Within rigid-ion Morse (force field), Zr3GeO8 (I-42m) (+2.4% biaxial strain in the (001) plane) is found to have an energy relative to the unstrained structure of 23.36 meV atom⁻¹ and an avg. in-plane stress (+ = tension) of 13.46 GPa.

Within PET-OMAD-S (machine-learned potential), an isolated sheet of Ge2PBr (biaxial strain ε_∥ = +2.4%) is found to have an energy relative to the unstrained structure of 5.469 meV atom⁻¹ and a mean normal membrane stress (tension positive) of 1.679 N/m.

Hf3ZrO8 (I-42m) (+2.4% biaxial strain in the (100) plane, other dimensions held) was studied in PET-OMAD-S (machine-learned potential), where its energy relative to the unstrained structure equals 16.16 meV atom⁻¹ and its avg. in-plane stress (+ = tension) equals 9.243 GPa.

Within SevenNet-0 (machine-learned potential), monoclinic ScCu2InO4 (P2/m) (+1% (001) biaxial strain) is found to have an energy relative to the unstrained structure of 1.613 meV atom⁻¹ and an avg. in-plane stress (+ = tension) of 1.873 GPa.

tetragonal CeCu2Ge2 (I4/mmm) (+2.25% (001) biaxial strain, out-of-plane dimension fixed) was studied in PET-OMat-S (machine-learned potential), where its energy relative to the unstrained structure equals 10.37 meV atom⁻¹ and its avg. in-plane stress (+ = tension) equals 3.918 GPa.

Within SevenNet-0 (machine-learned potential), Y2Hf2O7 pyrochlore (+2% axial strain in the [001] direction) is found to have an energy relative to the unstrained structure of 4.153 meV atom⁻¹ and a σ (uniaxial, tension positive) of 5.069 GPa.

Fe5Ni (C2/m) (+2.4% uniaxial strain along [010], other dimensions held) was studied in DFT-PBEsol (remark: doubtful), where its energy relative to the unstrained structure equals 3.525 meV atom⁻¹.

trigonal ZnSiN2 (P3m1) (+1.2% (0001) biaxial strain) was studied in DFT-PBE, where its energy relative to the unstrained structure equals 3.484 meV atom⁻¹ and its avg. in-plane stress (+ = tension) equals 4.372 GPa.

Within Stillinger-Weber (force field), a sheet of WMoTe4 (+2% biaxial strain in its plane) is found to have an energy relative to the unstrained structure of 9.191 meV atom⁻¹ and a mean normal membrane stress (tension positive) of 1.928 N/m.

Within PET-OMat-S (machine-learned potential), rhombohedral Ta4VC5 (R-3m) (+2% (0001) biaxial strain, out-of-plane dimension fixed) is found to have an energy relative to the unstrained structure of 18.07 meV atom⁻¹ and an avg. in-plane stress (+ = tension) of 12.75 GPa.

Li2Fe2PAs (P4mm) (+3% biaxial strain in the (110) plane) was studied in MACE-MPA-0 (machine-learned potential), where its energy relative to the unstrained structure equals 10.25 meV atom⁻¹ and its avg. in-plane stress (+ = tension) equals 3.605 GPa.

trigonal ZnGeN2 (P3m1) (+0.8% (10-10) biaxial strain) was studied in PET-OMAD-S+D3(BJ) (machine-learned potential), where its energy relative to the unstrained structure equals 1.434 meV atom⁻¹ and its avg. in-plane stress (+ = tension) equals 2.474 GPa.

InAlCO (P3m1) (+2.4% biaxial strain in the (0001) plane, other dimensions held) was studied in DFT-PBEsol, where its energy relative to the unstrained structure equals 13.88 meV atom⁻¹, its avg. in-plane stress (+ = tension) equals 6.682 GPa and its ⟨v_F⟩ equals 2.595 10⁵ m/s.

Within SevenNet-l3i5+D3(BJ) (machine-learned potential), calcite-type SrCO3 (+1.5% axial strain in the [1-100] direction) is found to have an energy relative to the unstrained structure of 0.580 meV atom⁻¹ and a σ (uniaxial, tension positive) of 0.872 GPa.

Within PBE+D3(BJ), monoclinic W3MoS2Se6 (Pm) (+3% axial strain in the [010] direction) is found to have an energy relative to the unstrained structure of 9.624 meV atom⁻¹ and a σ (uniaxial, tension positive) of 5.230 GPa.

tetragonal PtPd3CuAl3 (P4mm) (-3.6% (100) biaxial strain) was studied in DFT (r2SCAN) (remark: doubtful), where its energy relative to the unstrained structure equals 4.666 meV atom⁻¹.

hexagonal TiMoN2 (P-6) (ε = +2% along [11-20], all other strain components zero) was studied in PET-OMat-S (machine-learned potential), where its energy relative to the unstrained structure equals 5.521 meV atom⁻¹ and its σ (uniaxial, tension positive) equals 8.214 GPa.

hexagonal MoSSe (P-6m2) (+3.6% (0001) biaxial strain) was studied in GFN1-xTB (tight binding) (remark: doubtful: it relaxed to a cell whose proportions differ from the given one's by over 8%), where its energy relative to the unstrained structure equals 24.63 meV atom⁻¹ and its avg. in-plane stress (+ = tension) equals 5.465 GPa.

Within DFT (r2SCAN), tetragonal Pb2FeTaO6 (P4/mmm) (+2.4% (001) biaxial strain) (remark: not the ground state; doubtful) is found to have an energy relative to the unstrained structure of 14.93 meV atom⁻¹ and an avg. in-plane stress (+ = tension) of 7.463 GPa.

h-BN (+3% axial strain in the [1-100] direction) was studied in optB88-vdW, where its energy relative to the unstrained structure equals 19.98 meV atom⁻¹ and its σ (uniaxial, tension positive) equals 23.75 GPa.

Within MACE-MPA-0 (machine-learned potential), monoclinic Y3Sc2AlN6 (Cm) (-0.8% (100) biaxial strain) is found to have an energy relative to the unstrained structure of 1.951 meV atom⁻¹ and an avg. in-plane stress (+ = tension) of -3.071 GPa.

Within PET-OMAD-S+D3(BJ) (machine-learned potential), monoclinic ZrSnS4 (P2/m) (ε = +2% along [001], all other strain components zero) is found to have an energy relative to the unstrained structure of 2.898 meV atom⁻¹ and a σ (uniaxial, tension positive) of 2.197 GPa.

Cd6S5Se (Cm) (+2% biaxial strain in the (001) plane) was studied in DFT-PBEsol, where its energy relative to the unstrained structure equals 3.877 meV atom⁻¹ and its avg. in-plane stress (+ = tension) equals 1.321 GPa.

Within MACE-MPA-0 (machine-learned potential), monoclinic Ga2PAs (Cm) (+3.6% (010) biaxial strain, out-of-plane dimension fixed) is found to have an energy relative to the unstrained structure of 22.88 meV atom⁻¹ and an avg. in-plane stress (+ = tension) of 4.178 GPa.